Calculations on gaseous TiMe (name: methyltitanium) with ωB97M-V//ωB97X-D3(BJ) yield a Ti 4s share of the extra electron's orbital in the relaxed anion of 71 %, a Ti 3d share of the extra electron's orbital in the relaxed anion of 6 %, a share of the extra electron's orbital in the relaxed anion that lies outside the free atoms' occupied shells of 19 % and a root-mean-square radius of the extra electron's orbital in the relaxed anion of 2.8 Å.
Calculations on interstitial H near the interface of amorphous Al2O3 on amorphous InGaZnO4 (5.2 Å into the amorphous Al2O3 from interface 2, bonded to 1 O at charge +1, bonded to 3 Al at charge -1, Fermi level at the VBM of amorphous InGaZnO4, against H2 molecules) with HISS (remark: one site in one model; not checked against measurements) yield a formation energy (charge +1) of -3.77 eV and a formation energy (charge 0) of 2.55 eV.
With DFT (r2SCAN), we obtain for an O atom (bonded to 1 In and 2 Ga; 3.16 Å from the defect) at interstitial H (charge -1; as a hydroxyl; nearest metals In at 2.6 Å, In at 2.7 Å, Ga at 2.8 Å, In at 2.8 Å and In at 3.0 Å) in indium gallium oxide (amorphous, 1 In per 1 Ga) (remark: not checked against measurements; a learned potential made the glass; the structure isn't a minimum in HSE06; metals trap two of the electrons, and in HSE06 such forms are almost never as stable as charge +1; includes a lasting rearrangement of the glass; without the cell's charged background, about 0.2 eV higher per unit of positive charge; with the core hole its sign may differ) an initial-state O 1s binding-energy shift (relative to its element's mean in the defect-free film) of -0.27 eV and an initial-state O 1s binding-energy shift (relative to the same atom without the defect) of -0.55 eV.
Calculations on aqueous-phase scission of the gallium–arsenic bond in Ga(OH)2(H2O)-AsH2 (a molecular model for GaAs) by H3PO4 (no further explicit waters, etchant at 1 mol/L, a path on which the metal first binds the new group) with r2SCAN-D4/SMD//B3LYP-D4 (remark: this method missed its lab check; no saddle was found, so a constrained structure stands in for it; includes the metal's uptake of water; the metal may hold too few waters) yield a Gibbs energy of the third transition state relative to the separated reactants (Ga-As breaks, 25 °C) of -10.1 kJ/mol.
Calculations on the reaction WF6 → WF5* + F* at a full inhibitor layer of aniline (bound by aniline + OH* → C6H6N* + H2O; 4.5 per nm²) on amorphous Al2O3 with 7.2 OH per 100 Å² of surface (1.11 nm² supercell, gas pressure 10 Pa) with transition-state theory on rev-vdW-DF2//r2SCAN+rVV10 (remark: not checked against measurements; a higher saddle may lie on the way; one patch of a glass that a learned potential made; the product can fall back, so it assumes a further step that takes 1 s; the slab has a lower form; with estimated vibrations) yield a log10 of the net rate per site in s⁻¹, ignoring competing reactions (250 °C) of -36.4, a log10 of the net rate per site in s⁻¹, ignoring competing reactions (400 °C) of -31.2 and a log10 of the net rate per site in s⁻¹, ignoring competing reactions (550 °C) of -27.9.
With PBEsol (partly with r2SCAN force constants) + T-matrix and Boltzmann transport, we obtain for Au replacing Ga in rhombohedral ZnInGaO4 (R3m) (ordered model, charge q = 0, n_def = 1×10²⁰ cm⁻³) (remark: the same calculation in r2SCAN missed its lab check; the real, disordered material conducts heat much less well) a mean phonon-defect scattering rate (0.5 THz) of 0.049 ns⁻¹, a mean phonon-defect scattering rate (1 THz) of 1.8 ns⁻¹, a mean phonon-defect scattering rate (1.5 THz) of 59 ns⁻¹, a mean phonon-defect scattering rate (2 THz) of 37 ns⁻¹, a mean phonon-defect scattering rate (3 THz) of 63 ns⁻¹ and a mean phonon-defect scattering rate (4 THz) of 60 ns⁻¹.
Calculations on tetragonal WSi2 (I4/mmm) (C11b structure, uniaxial compression along [110], all other stress components relaxed) with DFT (r2SCAN) yield a transverse strain (along [001], at 0.8% compressive strain) of 0.1 %, a transverse strain (along [001], at 2% compressive strain) of 0.3 %, a transverse strain (along [001], at 4% compressive strain) of 0.7 %, a transverse strain (along [001], at 6% compressive strain) of 1.2 %, a transverse strain (along [001], at 8% compressive strain) of 1.8 % and a transverse strain (along [001], at 10% compressive strain) of 2.6 %.
With ωB97M-V/C-PCM//B3LYP-D4, we obtain for the aqueous cleavage of the B-O bond of [B(OH)3-OSiH3]⁻ (a cluster model of borosilicate glass) by F⁻ (3 further explicit waters, etchant at 1 mol/L, dissociative path) (remark: this method missed its lab check; the change with temperature is unreliable; continuum solvation is poor at so high a charge) a log10 of the Eyring rate per bond in s⁻¹ (80 °C, 1 mol/L of etchant) of 3.0.
Calculations on an Al atom (in C4H10AlO; bonded to O and C, and to Co of the surface) of reacted AlMe2(OiPr) (split into C4H10AlO (on Co and Si) and CH3 (on Si)) on uncovered (111) face of CoSi2 with a terminal silicon–cobalt–silicon trilayer (coverage = 0.91/nm2) with r2SCAN ΔSCF on r2SCAN+rVV10 geometries (remark: not checked against measurements; other products may be lower) yield a core-level Al 2p3/2 binding-energy shift (relative to Al bonded to O and 2 C in gaseous AlMe2(OiPr), after adding the adsorbate-free surface's work function) of -0.88 eV, an initial-state part of the Al 2p3/2 shift (relative to Al bonded to O and 2 C in gaseous AlMe2(OiPr), after adding the adsorbate-free surface's work function) of 2.14 eV and a final-state (screening) part of the Al 2p3/2 shift (relative to Al bonded to O and 2 C in gaseous AlMe2(OiPr), after adding the adsorbate-free surface's work function) of -3.02 eV.
With HSE06 ΔSCF on r2SCAN geometries, we obtain for an O atom (neighbours Ga at 1.86 Å (which has 3 O), Zn at 1.89 Å (4 O), In at 2.12 Å (5 O); 2.38 Å from the defect) at an O vacancy holding one H (charge -1; as H on metal; the missing O was bonded to 2 In and 1 Ga; nearest metals In at 2.0 Å, In at 2.3 Å, Ga at 2.4 Å, Ga at 3.0 Å and Zn at 3.5 Å) in a-InGaZnO (In:Ga:Zn = 3:1:2) (remark: not checked against measurements; a learned potential made the glass; metals trap two of the electrons, and in HSE06 such forms are almost never as stable as charge +1; without the cell's charged background, about 0.2 eV higher per unit of positive charge) a core-level O 1s binding-energy shift (relative to its element's mean in the defect-free film) of -0.43 eV.
Calculations on rutile TiO2 with 1 Bi for Ti and 1 interstitial H in 8 formula units (lowest arrangement found, stress-free, space group P1, the ideal rutile cell's axes a ≤ b) with PBEsol on r2SCAN+rVV10 geometries (remark: this method missed its lab check) yield an optical permittivity along a of 6.57, an optical permittivity along b of 6.69 and an optical permittivity along c of 7.75.
With r2SCAN + a Boltzmann size-effect model, we obtain for cubic TaC ((111) single crystal, transport along [10-1], fully diffuse surface scattering (p = 0)) (remark: not checked against measurements; its bulk resistivity comes from a calculation that missed its lab check; the phonons aren't converged) a square-wire resistivity at 295 K (5 nm wide) of 35.1 μΩ cm, a square-wire resistivity at 295 K (10 nm wide) of 27.6 μΩ cm and a square-wire resistivity at 295 K (20 nm wide) of 24.1 μΩ cm.
Calculations on a free pair of neutral nickel and niobium atoms (lowest electronic state found, relative to the separated-atom limit) with scalar-relativistic MP2 (remark: not checked against measurements; less sure, as one determinant describes the pair poorly; far from CCSD(T), as second order isn't enough) yield an interaction energy (2 Å apart) of -5.203 eV.
With DFT (LDA), we obtain for ZrO2:Zn (6.25 cat%) in the monoclinic P21/c phase with compensating V_O on 3.12% of sites (relaxed lattice parameters and positions (zero stress), one Zr30Zn2O62 SQS, no configurational averaging) (remark: not checked against measurements) a shortest edge of the pseudocubic cell of 5.095 Å, a middle edge of the pseudocubic cell of 5.157 Å and a longest edge of the pseudocubic cell of 5.245 Å.
Calculations on CH3CN on Mo(110) with detailed balance with unit sticking on rev-vdW-DF2 (remark: this method missed its lab check on binding energies) yield a log10 of the desorption rate constant in s⁻¹ (200 °C) of -16.6, a log10 of the desorption rate constant in s⁻¹ (300 °C) of -10.7 and a log10 of the desorption rate constant in s⁻¹ (400 °C) of -6.6.
Calculations on the third intermediate in the aqueous oxidation of the Ge-Si bond of GeH(OH)2-SiH3 (a cluster model of SiGe) by H2O2 (3 further explicit waters, etchant at 1 mol/L, multistep oxidation; at this point: with the bond broken and nothing in its place) with ωB97M-V/SMD//B3LYP-D4 yield an intrinsic atomic orbital charge on the central Ge of 0.47 e and an intrinsic atomic orbital charge on the leaving Si of 0.97 e.
Calculations on gaseous SnF2(NH2)⁻ (singlet, anion of: amidodifluorotin) with ωB97X-D3(BJ) yield a zero-point energy of 0.746 eV, a lowest harmonic wavenumber of 72 cm-1 and a highest harmonic wavenumber of 3578 cm-1.
With RPBE//rev-vdW-DF2, we obtain for Ti(NH3)I2(ads) → Ti(NH2)I2(ads) + H(ads) on TiN(100) with mixed N/Ti termination (remark: this method puts whole depositions too far uphill) a reaction energy (each species adsorbed separately) of -0.30 eV.
With HSE06 on r2SCAN+rVV10 geometries, we obtain for a free-standing (001) film of 8 cation layers cut from polar orthorhombic (Pca21) ZrO2 (polar axis c, bare, faces named by its polarization as cut) (remark: not checked against measurements; the film left that phase as it relaxed, and what it became depends on the search; the k-mesh can miss a band edge) an ionisation energy (polarization's positive face) of 8.07 eV, an ionisation energy (polarization's negative face) of 8.12 eV, an electron affinity (polarization's positive face) of 3.07 eV, an electron affinity (polarization's negative face) of 3.11 eV and a theoretical band gap (counting any surface states) of 5.00 eV.
Calculations on a Si dangling bond (backed by three Si, a centre of the Pb family) near the interface of Si4O5N2/Si(001) interface (0.9 Å into the Si from interface 1, total charge 0, reaction: Si-H + H′2 → Si-H′ + HH′) with r2SCAN + harmonic transition-state theory (remark: one path at one site in one model; only H's modes are counted; no tunnelling; the same calculation in HSE06 missed its lab check) yield a kinetic isotope effect on the forward rate, hydrogen over deuterium (at 125 °C) of 3.2, a kinetic isotope effect on the forward rate, hydrogen over deuterium (at 400 °C) of 2.2, a kinetic isotope effect on the reverse rate, hydrogen over deuterium (at 125 °C) of 3.1 and a kinetic isotope effect on the reverse rate, hydrogen over deuterium (at 400 °C) of 2.2.
Calculations on the surface reaction H2O(ads) + O(ads) → 2 OH(ads) on Al-terminated RuAl(100) with r2SCAN+rVV10//rev-vdW-DF2 (remark: the same calculation in rev-vdW-DF2 missed its lab check; no saddle, as the path falls straight to the products; the top lies below the separated reactants or products) yield an energy of the proposed path's top above the separately adsorbed reactants of -0.03 eV.
Calculations on a surface Ni atom (bonded to H and 5 Si, and to Si of the adsorbate; 0.2 Å above the adsorbate-free surface's top heavy atom) beside reacted SiH4 (split into SiH3 (on Ni and Si) and H (on Si)) on bare Pnma-NiSi(010) (shortest cell edge along b) (coverage = 0.89/nm2) with r2SCAN ΔSCF on r2SCAN+rVV10 geometries (remark: its lab check passed, but had no case like this; the thin slab distorts; the surface is metastable, as it has a lower form; other products may be lower) yield a core-level Ni 2p3/2 binding-energy shift (relative to the substrate's own line) of -0.56 eV, an initial-state part of the Ni 2p3/2 shift (relative to the substrate's own line) of -0.35 eV and a final-state (screening) part of the Ni 2p3/2 shift (relative to the substrate's own line) of -0.21 eV.
With DFT (r2SCAN), we obtain for a free-standing [110] NW (diameter 0.8 nm) of tetragonal CuAl2 (I4/mcm) (30 atoms/cell, cell formula Al20Cu10, 300 K, I ∥ wire axis, site-projected within atomic spheres) a share of the ballistic conductance (on the undercoordinated atoms) of 86.0 %.
Calculations on a parallel bilayer of InSe in AbbA AbbA stacking (under -2% biaxial strain, stacking listed bottom to top, anions in uppercase) with optB86b-vdW (remark: not checked against measurements; sensitive to the choice of valence shells) yield an energy relative to AbbA BccB stacking of 83.11 meV per unit cell and an interlayer spacing between the facing atomic planes of 3.753 Å.
With HSE06 ΔSCF on r2SCAN+rVV10 geometries, we obtain for a Cl atom (in Cl3Hf; bonded to Hf; accepting an H bond from O) of the adsorbed product of the step O-H* + HfCl4 → O-HfCl3* + HCl on hydroxylated bixbyite Y2O3(111), with 3.1 bridging OH per nm² (coverage 0.52 per nm²) (remark: its lab check passed, but had no case like this; the product may have lower forms) a core-level Cl 2p3/2 binding energy (from the vacuum level of the adsorbate-free surface, calibrated to one measured line) of 203.02 eV.
Calculations on the ligand dissociation step Ru[C(CH2)3](CO)(ad) → Ru(CO)(ad) + C(CH2)3(ad) at the (10-15) face of Ru (tmm: trimethylenemethane) with r2SCAN+rVV10//rev-vdW-DF2 (remark: this method puts whole depositions too far uphill) yield a reaction energy (each species adsorbed separately) of 0.02 eV.
With PW6B95-D3(BJ)//ωB97X-D3(BJ), we obtain for the gas-phase silylation MoOCl4 + Si2Cl6 → MoO(SiCl3)Cl3 + SiCl4 (remark: not checked against measurements) a reaction enthalpy at 298 K of -53.3 kJ/mol.
With PBEsol ΔSCF on r2SCAN+rVV10 geometries, we obtain for a C atom (in C11H20O2; bonded to 3 H and C; one of 6 alike) of reacted 2,2,6,6-tetramethyl-3,5-heptanedione (enol) (turned into C12H23O2 (with CH3 from the slab, on Si)) on amorphous SiO2 with 4.1 Si-CH3 groups/nm² (coverage = 0.34/nm2) (remark: its lab check passed, but had no case like this; one small patch, and a learned potential made the glass; other products may be lower) a core-level C 1s binding energy (from the vacuum level of the adsorbate-free surface, calibrated to one measured line) of 289.27 eV.
Calculations on an unsupported 1.1-nm-thick nanosheet with (100) faces, made of cubic CoSi (P2_13) (20 layers of atoms, each face ending in cobalt and silicon, cut 1.32 Å above the Co/Si layer beneath) with DFT (r2SCAN) (remark: magnetic here, unlike the bulk, perhaps spuriously) yield a relaxed interlayer spacing (layers 1 and 2 from the top) of 0.151 Å, a relaxed interlayer spacing (layers 2 and 3 from the top) of 1.188 Å and a relaxed interlayer spacing (layers 3 and 4 from the top, negative as they have swapped) of -0.069 Å.
Calculations on the gas-phase dissociative ionization e⁻ + HiPr-fmd → (CH3)2CHNHCHNC(CH3)2⁺ + H + 2 e⁻ (parent molecule: N,N'-diisopropylformamidine) with PBE0-D3(BJ)//ωB97X-D3(BJ) yield a thermochemical threshold energy at 0 K of 8.67 eV.
With r2SCAN + Boltzmann transport, we obtain for Rh/Si-terminated B20 RhSi(100) with a flat, clean surface (terminated with the top layer 0.89 Å above the next (Rh/Si) layer, (1×1) surface cell) (remark: this method missed its lab check on pure metals; leaves out conduction by topological surface states) a diffuseness 1 - p of electron scattering (share of drift momentum lost, 0 if specular) of 0.187, an added resistivity times thickness per surface of a thick film (averaged over current directions) of 24.63 μΩ cm nm, an added resistivity times thickness per surface of a thick film (current along the less resistive of two perpendicular surface axes) of 23.49 μΩ cm nm, an added resistivity times thickness per surface of a thick film (current along the more resistive of two perpendicular surface axes) of 25.78 μΩ cm nm, a diffuseness 1 - p of electron scattering (share of drift momentum lost, 0 if specular) (before relaxation) of 0.188 and an added resistivity times thickness per surface of a thick film (if it were fully diffuse) of 131.45 μΩ cm nm.
With PBE0-D3(BJ)//ωB97X-D3(BJ), we obtain for gaseous TiI2⁻ (quartet, anion of: titanium diiodide) (remark: a ground state's spin is unsure) an electronic energy of the doublet relative to the quartet of 0.39 eV.